## O-vacancy defect near the interface between SiO2 and Si(001), within a-SiO2, 3.1 Å beyond interface 2, first shell of 2 Si
HSE06 results
remark: one site in one model; one charge is only metastable; the carrier is trapped on other atoms nearby; its rebonding leaves an atom further out short of a bond; the defect moves or rebonds away from this site; this method missed its lab check
thermodynamic transition level ε(+1/0) relative to the Si valence band maximum: -1.23 eV
(+1/0) charge transition level below the CBM of Si: 2.36 eV
+1/0 trap level above the valence band edge of amorphous SiO2: 2.57 eV
trap depth below the conduction band of amorphous SiO2, +1/0 transition: 4.90 eV

## wurtzite ZnO in P63mc, Ag on Zn's site next to Al on Zn's site, charge 0, C1 symmetry
PBEsol at r²SCAN's lattice results
interatomic distance d_Al–O from the defect Al, averaged over 4 adjacent O atoms: 1.794 angstrom

## Mo in Im-3m, Mn on Mo's site, 108-site supercell
r2SCAN results
remark: the functionals find different magnetic states; this functional magnetizes the host in some of these cells, perhaps spuriously
Mn magnetic moment: 3.44 μB

## β-Si3N4(0001) with 6.0 NH and 6.0 Si-H per nm², etch step (*N)2(*NH)SiH + HF(g) + H2O(g) → (*N)2SiHF···*NH2 + H2O(g) (HF adding across the Si-N back bond (to *NH), with H2O as the proton's relay), 1.50 nm² surface cell
HSE06-D3(BJ)//r²SCAN+rVV10 with a CCSD(T) cluster correction results
remark: r2SCAN+rVV10 missed its lab check on barriers; a lower path may exist
E(TS) − E(adsorbed reactants): 1.37 eV
ΔE‡ measured from the separated reactants: 0.51 eV
energy barrier for the back reaction from the adsorbed product complex: 0.69 eV

## monoclinic HfO2 in P21/c, Mg on Hf's site next to S on O's site, charge +1, spin 1/2, on the O site with 3 Hf at a mean 2.08 Å, about C1 symmetry, nucleus: O with 3 Hf at 2.10 to 2.18 Å and 1 Mg at 2.13 Å, 2.92 Å from the atom with the most spin
HSE06 results
remark: this charge is never the stable one
a_iso(¹⁷O): -7.67 MHz
anisotropic ¹⁷O hyperfine coupling constant b (A∥ = a + 2b): -3.01 MHz
site spin magnetisation (Voronoi-cell integration): 0.018 electrons
s-orbital spin population in the atom's PAW sphere: 0.001 electrons
site-projected net spin of p character (PAW sphere): 0.014 electrons

## non-crystalline Ga2O3, Ga atom (bonded to 5 O and 1 H; to 5 O without the defect; 1.90 Å from the defect) at interstitial H (charge -1; as H on metal; nearest metals Ga at 1.6 Å, Ga at 1.9 Å, Ga at 2.9 Å, Ga at 3.0 Å and Ga at 3.4 Å)
r2SCAN results
remark: not checked against measurements; a learned potential made the glass; usually not the lowest form at this charge; includes a lasting rearrangement of the glass; without the cell's charged background, about 0.2 eV higher per unit of positive charge; with the core hole its sign may differ
ΔEB(Ga 1s, initial state) with respect to the pristine-film Ga average: -0.14 eV
initial-state contribution to the Ga 1s binding energy shift, referenced to the same atom with no defect present: -0.17 eV

## HCl adsorbed on Si-terminated tetragonal WSi2(112) precovered with 14.5 O per nm², 1.24 nm² cell
optB88-vdW//rev-vdW-DF2 results
remark: the same calculation in rev-vdW-DF2 missed its lab check on clean surfaces; the surface itself rearranges; an adsorbed state may be short-lived; only a state on top of the layer, and a chemisorbed one may have been missed; the layer has a lower arrangement that the search missed; may include a further rebuilding of the surface
adsorption energy E_ads (negative = bound): -0.31 eV

## the reaction Rh(acac)(cod)* + O* → Rh(cyclo[CCH2CH2CHCHCH2CH2CH])(acac)* + OH* on Rh(211) precovered with 7.9 O per nm², 1.78 nm² cell, acac: acetylacetonate, cod: 1,5-cyclooctadiene
harmonic transition-state theory on optB88-vdW//rev-vdW-DF2 results
remark: the same calculation in rev-vdW-DF2 missed its lab check on clean surfaces' barriers; the surface itself rearranges; the layer rearranges into a higher form than its reference, and a lower one may exist; the barrier may be too high, as the path starts above the reactants' lowest state; may be too fast, as any rise to the separated fragments isn't counted
common logarithm of the rate constant of the forward reaction in s⁻¹ per site, at 200 °C and unit coverages: -10.2
common logarithm of the rate constant of the forward reaction in s⁻¹ per site, at 300 °C and unit coverages: -6.1
common logarithm of the rate constant of the forward reaction in s⁻¹ per site, at 400 °C and unit coverages: -3.3

## trigonal Al3Ni2 in P-3m1, gold diffusion by exchange with a vacancy, replacing nickel, with a nickel-site vacancy as its partner
optB86b-vdW on r²SCAN geometries results
remark: not checked against measurements; the whole cell distorts, so it may depend on the cell's size; an upper bound; activation energies built on it missed their lab check
migration barrier Em (∥ [001]): 2.65 eV
upper bound on the 3D migration barrier: 2.77 eV
E_saddle,max (solute hops) − E_min (solute–vacancy pair): 2.33 eV

## sapphire (alumina), interstitial nickel atom (Ni(i)), net magnetization 0 μB (q = 0), 1 μB (q = -1)
HISS results
remark: one charge is never the lowest (negative U)
total mass-weighted distortion ΔQ (0/-1): 4.12 amu^½ Å
maximum displacement of any atom between the q = 0 and q = -1 geometries: 0.55 angstrom

## (101) surface of α-cristobalite SiO2 with 4.9 Q³ silanols per nm², reaction Sn-O-H* + SiCl4 → Sn-O-SiCl3* + HCl (next cycle's ligand exchange; following O-H* + SnCl4 → O-SnCl3* + HCl and then O-SnCl3* + H2O → O-SnCl2(OH)* + HCl and then O-SnCl2(OH)* + H2O → O-SnCl(OH)2* + HCl and then O-SnCl(OH)2* + H2O → O-Sn(OH)3* + HCl; the grafted Sn is bonded to one O and one OH of the surface), 1.63 nm² supercell
RPBE//r²SCAN+rVV10 results
remark: not checked against measurements; the starting surface has a lower form
adsorption energy E_ads of the reactant (negative = exothermic): 0.28 eV
energy of the separated products relative to the separated reactants: -0.09 eV
reaction energy from separated reactants to separated products at the most favorable site found: -0.02 eV
ΔE (separated reactants → adsorbed products, before desorption): -0.08 eV
energy of desorption of the volatile reaction product: -0.01 eV

## C-type yttrium oxide, hafnium–hafnium complex (HfY–HfY), charge state -1, total spin 1/2, Y sites with CN = 6 (avg. Y–O 2.28 Å) and CN = 6 (avg. 2.28 Å), point group ≈ C1
r²SCAN on HSE06 geometries results
integrated spin density summed over all Hf sites: 0.01 electrons
integrated spin density summed over all O sites: 0.37 electrons
integrated spin density summed over all Y sites: 0.62 electrons

## Mo3Si in Pm-3n, Pd migration by the interstitial mechanism
r2SCAN results
net Bader charge of the Pd atom in the transition state: -1.32 e
magnetic moment of Pd at the transition state: 0 μB
relaxation volume ΔV_rel at the transition state: 25.4 Å³
minimum Pd-Si distance at the transition state: 2.04 angstrom
minimum Pd-Mo distance at the transition state: 2.32 angstrom

## H-covered 4H-SiC(000-1) with one adatom bound to each topmost C, etch step (*Si)3CH + HF(g) + HF(g) → (*Si)3CF + HF(g) + H2(g) (HF replacing H, with a second HF as the proton's relay), 0.98 nm² surface cell
r²SCAN+rVV10 results
remark: on the hexagonally stacked one of this polytype's two terraces
length of the new carbon–fluorine bond in the reaction product: 1.46 angstrom

## 4H-SiC (P63mc) with Pb on 1.56% of the Si sites (7.6×10²⁰ cm⁻³), periodic array of neutral dopants, site beside 4 C (hexagonal), at the undoped r2SCAN lattice, site symmetry 3m, no spin-orbit coupling
r2SCAN results
remark: not checked against measurements; another form is close in energy, and other methods may prefer it
host-core-aligned shift of the valence band maximum (VBM) with doping: 0.028 eV
VBM spectral weight: 90 %
lead character of the valence band edge: 2.7 %
energy shift of the bottom of the conduction band on doping, with the cores of the host atoms lined up: 0.015 eV
band-unfolding weight of the CBM state: 92 %
Pb contribution to the conduction band minimum: 1.0 %

## the aqueous equilibrium [Ru(C2H3O2)(H2O)5]⁺ + C2H3O2⁻ ⇌ [Ru(C2H3O2)2(H2O)4] + H2O, ligand, in any protonation state: acetate
r²SCAN-D4/SMD//B3LYP-D4 with no outer waters results
remark: the same calculation in ωB97M-V/SMD missed its lab check; the method's mean absolute error on like measurements is 10.1 log units
log10 K_assoc at T = 25 °C: 10.3